At the DFT-HSE06 level, the Sn$_\text{Ga}$–Vac$_\text{Ga}$ complex in gallium nitride (most stable geometry for each charge state) (remark: not checked against measurements) shows a lowest principal value of the elastic dipole (positive if it expands the crystal) (charge 0) of 8.3 eV, a middle principal value of the elastic dipole (positive if it expands the crystal) (charge 0) of 10.9 eV and a highest principal value of the elastic dipole (positive if it expands the crystal) (charge 0) of 12.6 eV. According to DFT-HSE06, the Al$_\text{Sc}$–Zr$_\text{Sc}$ complex in bixbyite scandium oxide (most stable geometry for each charge state) (remark: not checked against measurements) has a lowest principal value of the elastic dipole (positive if it expands the crystal) (charge +1, Fermi level at the valence band top) of -8.3 eV, a middle principal value of the elastic dipole (positive if it expands the crystal) (charge +1, Fermi level at the valence band top) of -8.1 eV and a highest principal value of the elastic dipole (positive if it expands the crystal) (charge +1, Fermi level at the valence band top) of -6.7 eV. At the DD-r2SCAN level, Ge on Zr's site next to Nb on Zr's site in monoclinic ZrO2 in P21/c (in its lowest form at each charge) (remark: the supercell may bias an open shell's anisotropy; not checked against measurements) shows a lowest principal value of the elastic dipole (positive if it expands the crystal) (charge -2, Fermi level at the valence band top) of 4.6 eV, a middle principal value of the elastic dipole (positive if it expands the crystal) (charge -2, Fermi level at the valence band top) of 7.3 eV and a highest principal value of the elastic dipole (positive if it expands the crystal) (charge -2, Fermi level at the valence band top) of 17.1 eV. At the DFT-r2SCAN level, the Zr$_\text{Al}$–Zr$_\text{Al}$ complex in alpha-alumina (most stable geometry for each charge state) (remark: the supercell may bias an open shell's anisotropy; not checked against measurements) shows a lowest principal value of the elastic dipole (positive if it expands the crystal) (charge -1, Fermi level at the valence band top) of 31.4 eV, a middle principal value of the elastic dipole (positive if it expands the crystal) (charge -1, Fermi level at the valence band top) of 42.8 eV and a highest principal value of the elastic dipole (positive if it expands the crystal) (charge -1, Fermi level at the valence band top) of 54.3 eV. According to DFT-r2SCAN, the Y$_\text{Al}$–Zn$_\text{Al}$ complex in aluminum nitride (most stable geometry for each charge state) (remark: not checked against measurements) has a lowest principal value of the elastic dipole (positive if it expands the crystal) (charge -1, Fermi level at the valence band top) of 11.3 eV, a middle principal value of the elastic dipole (positive if it expands the crystal) (charge -1, Fermi level at the valence band top) of 26.7 eV and a highest principal value of the elastic dipole (positive if it expands the crystal) (charge -1, Fermi level at the valence band top) of 27.7 eV. At the DD-r2SCAN level, S on C's site next to vanadium (V, which isn't a vacancy) on Si's site in 4H-SiC in P63mc (in its lowest form at each charge) (remark: not checked against measurements) shows a lowest principal value of the elastic dipole (positive if it expands the crystal) (charge +1, Fermi level at the valence band top) of 7.7 eV, a middle principal value of the elastic dipole (positive if it expands the crystal) (charge +1, Fermi level at the valence band top) of 25.2 eV and a highest principal value of the elastic dipole (positive if it expands the crystal) (charge +1, Fermi level at the valence band top) of 25.2 eV. At the DFT-HSE06 level, Al on Si's site next to O on N's site in Si2N2O in Cmc21 (in its lowest form at each charge) (remark: the supercell may bias an open shell's anisotropy; not checked against measurements) shows a lowest principal value of the elastic dipole (positive if it expands the crystal) (charge +1, Fermi level at the valence band top) of -0.8 eV, a middle principal value of the elastic dipole (positive if it expands the crystal) (charge +1, Fermi level at the valence band top) of 1.4 eV and a highest principal value of the elastic dipole (positive if it expands the crystal) (charge +1, Fermi level at the valence band top) of 4.3 eV. At the DFT-r2SCAN level, the Sn$_\text{Ga}$–Vac$_\text{As}$ complex in gallium arsenide (most stable geometry for each charge state) shows a lowest principal value of the elastic dipole (positive if it expands the crystal) (charge +2, Fermi level at the valence band top) of 2.2 eV, a middle principal value of the elastic dipole (positive if it expands the crystal) (charge +2, Fermi level at the valence band top) of 5.8 eV and a highest principal value of the elastic dipole (positive if it expands the crystal) (charge +2, Fermi level at the valence band top) of 5.8 eV. According to DD-r2SCAN, Be on Ga's site next to Fe on Ga's site in β-Ga2O3 in C2/m (in its lowest form at each charge) (remark: the supercell may bias an open shell's anisotropy; not checked against measurements) has a lowest principal value of the elastic dipole (positive if it expands the crystal) (charge 0) of -11.4 eV, a middle principal value of the elastic dipole (positive if it expands the crystal) (charge 0) of -7.2 eV and a highest principal value of the elastic dipole (positive if it expands the crystal) (charge 0) of -0.6 eV. According to DD-r2SCAN, N on O's site next to Ti on Hf's site in HfSiO4 in I41/amd (in its lowest form at each charge) (remark: the supercell may bias an open shell's anisotropy; not checked against measurements) has a lowest principal value of the elastic dipole (positive if it expands the crystal) (charge 0) of -9.5 eV, a middle principal value of the elastic dipole (positive if it expands the crystal) (charge 0) of -6.6 eV and a highest principal value of the elastic dipole (positive if it expands the crystal) (charge 0) of -3.5 eV. At the DFT-r2SCAN level, the Be$_\text{C}$–O$_\text{C}$ complex in cubic diamond (carbon) (most stable geometry for each charge state) shows a lowest principal value of the elastic dipole (positive if it expands the crystal) (charge -1, Fermi level at the valence band top) of 6.0 eV, a middle principal value of the elastic dipole (positive if it expands the crystal) (charge -1, Fermi level at the valence band top) of 9.4 eV and a highest principal value of the elastic dipole (positive if it expands the crystal) (charge -1, Fermi level at the valence band top) of 32.4 eV. According to DFT-r2SCAN, Mg on Al's site next to Si on Al's site in rhombohedral LaAlO3 in R-3c (in its lowest form at each charge) (remark: rough, as the host's stress is far from linear; not checked against measurements) has a lowest principal value of the elastic dipole (positive if it expands the crystal) (charge 0) of 2.2 eV, a middle principal value of the elastic dipole (positive if it expands the crystal) (charge 0) of 2.5 eV and a highest principal value of the elastic dipole (positive if it expands the crystal) (charge 0) of 3.5 eV. At the DD-r2SCAN level, the Ga$_\text{Si}$–Ga$_\text{Si}$ complex in quartz (silica) in P3$_{2}$21, trigonal (most stable geometry for each charge state) (remark: the supercell may bias an open shell's anisotropy; not checked against measurements) shows a lowest principal value of the elastic dipole (positive if it expands the crystal) (charge -1, Fermi level at the valence band top) of 1.5 eV, a middle principal value of the elastic dipole (positive if it expands the crystal) (charge -1, Fermi level at the valence band top) of 3.2 eV and a highest principal value of the elastic dipole (positive if it expands the crystal) (charge -1, Fermi level at the valence band top) of 8.0 eV. According to DD-r2SCAN, the Sc$_\text{Hf}$–Y$_\text{Zr}$ complex in HZO in Pc, monoclinic (chemically ordered alloy, most stable configuration at every charge state) (remark: the pair may not be bound; not checked against measurements) has a lowest principal value of the elastic dipole (positive if it expands the crystal) (charge -2, Fermi level at the valence band top) of 5.7 eV, a middle principal value of the elastic dipole (positive if it expands the crystal) (charge -2, Fermi level at the valence band top) of 12.9 eV and a highest principal value of the elastic dipole (positive if it expands the crystal) (charge -2, Fermi level at the valence band top) of 16.4 eV. At the DFT-HSE06 level, the Al$_\text{La}$–Hf$_\text{La}$ complex in hexagonal lanthanum oxide in P-3m1, trigonal (most stable geometry for each charge state) (remark: not checked against measurements) shows a lowest principal value of the elastic dipole (positive if it expands the crystal) (charge +1, Fermi level at the valence band top) of -20.9 eV, a middle principal value of the elastic dipole (positive if it expands the crystal) (charge +1, Fermi level at the valence band top) of -15.8 eV and a highest principal value of the elastic dipole (positive if it expands the crystal) (charge +1, Fermi level at the valence band top) of 1.6 eV. At the DFT-r2SCAN level, the Hf$_\text{i}$ defect in wurtzite beryllium oxide (minimum-energy geometry along the jump path) (remark: a rival form or path lies close; not checked against measurements) shows a lowest principal value of the elastic dipole (positive if it expands the crystal) (charge +2, Fermi level at the valence band top) of 29.5 eV, a middle principal value of the elastic dipole (positive if it expands the crystal) (charge +2, Fermi level at the valence band top) of 31.9 eV and a highest principal value of the elastic dipole (positive if it expands the crystal) (charge +2, Fermi level at the valence band top) of 43.4 eV.